We ran LDA on tetragonal MnPt2Cd intermetallic (#123) and found that its net magnetic moment is 0.0 μB/atom.

We ran PBEsol+SOC on VSn2S2Te2Se2 (C2/m) and found that its net magnetic moment is 0.1 μB/atom.

When Sr3RuFe2O9 (P-3m1) (-1% biaxial strain in the (11-20) plane) is calculated with GGA-PBEsol, the net magnetic moment is 0.6 μB/atom.

We ran HSE06 on Co6AgAl2 (Fmmm) (remark: doubtful: it relaxed to a cell whose proportions differ from the given one's by over 8%) and found that its net magnetic moment is 1.2 μB/atom.

We ran GGA-PBEsol on trigonal FeCoSi (iron cobalt silicide) (#156) ((11-20) biaxial strain, ε = +1%) and found that its net magnetic moment is 1.0 μB/atom.

We ran r²SCAN on cubic Mn8V3CrIr4 intermetallic (#221) (remark: doubtful) and found that its net magnetic moment is 1.1 μB/atom.

When RbErS2 (R-3m) (+2% uniaxial strain along [1-100]) is calculated with AK13, the net magnetic moment is 0.8 μB/atom.

We ran PBEsol+SOC on tetragonal Ru2Co2Cu2AlGa (#99) and found that its net magnetic moment is 0.4 μB/atom.

When tetragonal Ni4Si (nickel silicide) (#129) (at the lattice parameters of Pt4Si) is calculated with GAM, the net magnetic moment is 0.3 μB/atom.

We ran r²SCAN on orthorhombic TaCo2Pd intermetallic (#59) and found that its net magnetic moment is 0.5 μB/atom.

When orthorhombic BaSrRu2O6 (barium strontium ruthenium oxide) (#44) is calculated with HSE06, the net magnetic moment is 0.4 μB/atom.

When tetragonal ZrPt5Co2 intermetallic (#139) ((001)-layered antiferromagnetic order) is calculated with r²SCAN, the net magnetic moment is 0.0 μB/atom.

We ran r²SCAN on orthorhombic IrCo2PtSi4 (iridium cobalt platinum silicide) (#47) and found that its net magnetic moment is 0.2 μB/atom.

When 1T-manganese ditelluride is calculated with LDA, the net magnetic moment is 0.7 μB/atom.

We ran BLYP on Hf5Mn4Co (P4/mmm) (on the lattice of Hf5Ru4Co) and found that its net magnetic moment is 0.2 μB/atom.

We ran BEEF-vdW on rhombohedral WMn3Te8 (tungsten manganese telluride) (#166) and found that its net magnetic moment is 0.8 μB/atom.

We ran HSE06 on rhombohedral Co4NiVS8 (cobalt nickel vanadium sulfide) (#160) ((0001) biaxial strain, ε = +1%) (remark: doubtful) and found that its net magnetic moment is 0.2 μB/atom.

We ran r2SCAN+D3(BJ)-ATM on triclinic HfTiV2Se2Te6 (#1) (at the lattice parameters of HfTiZr2Se2Te6) and found that its net magnetic moment is 0.2 μB/atom.

We ran GGA-PBEsol on MnCrF5 (C2/c) and found that its net magnetic moment is 1.1 μB/atom.

When hexagonal chromium(II) sulfide (#194) is calculated with HSEsol (remark: not the ground state), the net magnetic moment is 2.0 μB/atom.

We ran rev-vdW-DF2 on rhombohedral VMoS2Se2 (#160) and found that its net magnetic moment is 0.1 μB/atom.

We ran GGA-PBEsol on orthorhombic MnNi2 intermetallic (#63) (remark: not the ground state; doubtful) and found that its net magnetic moment is 0.6 μB/atom.

We ran GGA-PBEsol on tetragonal Mn4VFeSi2N2 (#97) (remark: doubtful) and found that its net magnetic moment is 0.2 μB/atom.

Measurements on HfCo2Al (Fm-3m) find a saturation moment per atom of 0.203 μB (at 4.2 or 5 K). We ran GGA-PBEsol on HfCo2Al (P4/mmm) and found that its net magnetic moment is 0.1 μB/atom.

When CsRbNiF5 (Imm2) is calculated with WC, the net magnetic moment is 0.1 μB/atom.

We ran r²SCAN on tetragonal Ti4CrMoCo2 intermetallic (#123) and found that its net magnetic moment is 0.4 μB/atom.

We ran ωB97X on orthorhombic BaCaMnO4 (barium calcium manganese oxide) (#42) and found that its net magnetic moment is 0.0 μB/atom.

When trigonal Rh4NiCu5 intermetallic (#156) ((0001) biaxial strain, ε = +0.5%) is calculated with HSE06, the net magnetic moment is 0.2 μB/atom.

We ran r2SCAN+D3(BJ) on VMo3S7Te (P3m1) (on the lattice of TaMo3S7Te) and found that its net magnetic moment is 0.1 μB/atom.

When orthorhombic Cu2GaMnSe4 (copper gallium manganese selenide) (#39) is calculated with AM05+SOC (remark: not the ground state), the net magnetic moment is 0.5 μB/atom.

We ran TM on Cs2KVCl6 (Fm-3m) and found that its net magnetic moment is 0.2 μB/atom.

We ran r2SCAN+SOC on Nb2MoIrO8 (Imm2) and found that its net magnetic moment is 0.1 μB/atom.